| Compound | Symmetry | Case | Functional | Remark | Result |
|---|---|---|---|---|---|
| Ag2C3S3 | No. 2 | - | PET-OMAD-S (machine-learned potential) | - | mean atomic volume 17.3 Å³ per atom |
| Na2AlVO4 | No. 10 | - | MACE-MPA-0 (machine-learned potential) | not the ground state | isotropic shear modulus μ (Hill approximation) 72.85 GPa; polycrystalline Young's modulus (Hill) 182.0 GPa; maximum zone-centre vibrational frequency of the computational cell 644.9 1/cm; polycrystalline Poisson's ratio ν (Hill average) 0.249; polycrystalline longitudinal elastic wave velocity v_l 7.681 km s⁻¹; v_t (polycrystal) 4.440 km s⁻¹ |
| Pt3Cu2Zn3 | No. 71 | - | r2SCAN | - | formation enthalpy -0.42 eV/atom |
| SrCaTi2O6 | I-42m | - | r2SCAN | doubtful: two programs disagree under PBEsol | formation enthalpy -3.48 eV/atom |
| C5H5BrIN | P21/m | - | PBEsol+D3(BJ) | doubtful | orientationally averaged effective hole mass (harmonic average) 5.133 mₑ |
| In2Ga2AsSb3 | P4mm | - | PET-OMAD-S (machine-learned potential) | without LO-TO splitting | highest optical phonon frequency at Γ 182 1/cm |
| BeHg2ZnTe4 | No. 115 | - | HSE06 | - | formation enthalpy -0.38 eV/atom |
| Pu4SeS3 | No. 221 | (001) plane strained biaxially by +2.4% | SevenNet-l3i5 (machine-learned potential) | - | energy relative to the unstrained structure 13.16 meV/atom; average in-plane normal stress (+ tensile, − compressive) 3.716 GPa |
| CoNi2Ga | No. 123 | (001) plane strained biaxially by -1% | HSE06 | - | computed bandgap 0.00 eV |
| La2CoRu2Ni | No. 12 | - | r2SCAN | - | N(E) within ~0.2 eV of E_F 0.635 states/eV per atom; degree of spin polarisation around E_F -15.93 %; max. atomic spin moment m_s 1.674 μB |
| MgCd3Hf4N8 | No. 5 | - | MACE-MPA-0 (machine-learned potential) | - | isotropic shear modulus μ (Hill approximation) 44.83 GPa; polycrystalline Young's modulus (Hill) 119.6 GPa; polycrystalline Poisson's ratio ν (Hill average) 0.334; polycrystalline longitudinal elastic wave velocity v_l 4.746 km s⁻¹; v_t (polycrystal) 2.370 km s⁻¹; elastic Debye temperature θ_D 317.9 K |
| Ir2Co5 | No. 166 | (0001) plane strained biaxially by +1.5% | EV93 | - | magnetic moment 1.40 μB per atom |
| Ti3Au2In | P4/mmm | at 16 GPa | PBEsol | doubtful | magnetic moment 0.00 μB per atom |
| TiZrPtS6 | P3m1 | at 2 GPa | rev-vdW-DF2 | - | N(E) within ~0.2 eV of E_F 0.168 states/eV per atom |
| Pd2CuSn | No. 123 | - | HSE06 | - | mean atomic volume 15.4 Å³ per atom |
| ZrGe2 | P6222 | - | OFR2 | - | formation enthalpy -0.53 eV/atom |